DFT results

We ran HSE06 ΔSCF on r2SCAN+rVV10 geometries on a surface Zn atom (bonded to 3 F and O, and to O of the adsorbate; 1.3 Å below the adsorbate-free surface's top heavy atom) beside intact adsorbed acetic acid on fluorinated wurtzite ZnO(10-10), with 11.9 F per nm² (coverage 0.75 per nm²) (remark: its lab check passed, but had no case like this; the surface is metastable, as it has a lower form) and found that its XPS chemical shift of Zn 2p3/2 from the substrate component is 0.49 eV.
When a Zn atom (bonded to 2 C, and to F and 2 Al of the surface) of intact adsorbed ZnEt2 on AlN(0001) surface with three F atoms per four surface Al atoms (adsorbate coverage of 1.00 per nm²) is calculated with r2SCAN ΔSCF on r2SCAN+rVV10 geometries (remark: not checked against measurements; the slab has an unscreened polarization field; at best metastable, as a reacted form is lower; a bond of the surface opens), the core-level Zn 2p3/2 binding-energy shift relative to Zn bonded to 2 C in gaseous ZnEt2 is 1.02 eV, the initial-state part of the Zn 2p3/2 shift (relative to Zn bonded to 2 C in gaseous ZnEt2) is 2.31 eV and the final-state (screening) part of the Zn 2p3/2 shift (relative to Zn bonded to 2 C in gaseous ZnEt2) is -1.29 eV.
When a Zn atom (bonded to 2 C, and to O of the surface) of intact adsorbed ZnEt2 on amorphous InGaZnO4 with 6.9 OH per nm² (coverage 0.43 per nm²) is calculated with r2SCAN ΔSCF on r2SCAN+rVV10 geometries (remark: its lab check passed, but had no case like this; one small patch, and a learned potential made the glass; the surface is metastable, as it has a lower form), the XPS chemical shift of Zn 2p3/2 from the substrate component is 0.59 eV, the initial-state component of the Zn 2p3/2 binding energy shift with respect to the substrate line is 0.75 eV and the Zn 2p3/2 XPS shift due to final-state effects, measured from the substrate's own peak is -0.16 eV.
We ran HSE06 ΔSCF on r2SCAN+rVV10 geometries on a surface Zn atom (bonded to 3 S, and to O of the adsorbate; 0.3 Å below the adsorbate-free surface's top heavy atom) beside intact adsorbed MeOH on bare zinc-blende ZnS(110) (adsorbate coverage of 0.82 per nm²) (remark: its lab check passed, but had no case like this) and found that its XPS chemical shift of Zn 2p3/2 from the substrate component is -0.17 eV.